Simulation summary

Formula	Space group	Theory	Remark	Formation energy per atom [eV atom⁻¹]
Cu12Ni3Pt	Im-3m	BEEF-vdW	doubtful: it includes the strain energy of another functional's geometry	0.00
Li2CdSiS4	I-4	r2SCAN	-	-1.15
Fe2Pd6Au	Fmmm	HSE06	doubtful: it includes the strain energy of another functional's geometry	-0.30
CuP2Si	I-42d	PET-OMAD-S (machine-learned potential)	-	-0.15
B3N2P	I-4m2	PBEsol	-	-0.59
Cl2Cs2F4Se	I4/m	HSE06	doubtful: it includes the strain energy of another functional's geometry	-1.91
Nb2Sn3Pb	Fdd2	optB88-vdW	doubtful: it includes the strain energy of another functional's geometry	-0.05
FeRh2Ti3	P4/mmm	OFR2	doubtful: it includes the strain energy of another functional's geometry	-0.64
CuAgCl8	C2	r2SCAN+rVV10	-	-0.40
CrN5Ti4	I4/mmm	HSE06	not the ground state; doubtful: it includes the strain energy of another functional's geometry	-1.61
Sr6S5Se	C2/m	r2SCAN	-	-2.47
Hg2SiS4	I-42m	PET-OMat-S (machine-learned potential)	-	-0.36
Cl4Cu3Li	I-42m	PBEsol	-	-0.78
Ga3Mg3PdPt2	P-62m	r2SCAN	-	-0.68
Al4Rh3	R-3m	PBEsol	-	-0.91
Zn2Sn2PBi2Sb	P1	r2SCAN	doubtful: it includes the strain energy of another functional's geometry	-0.05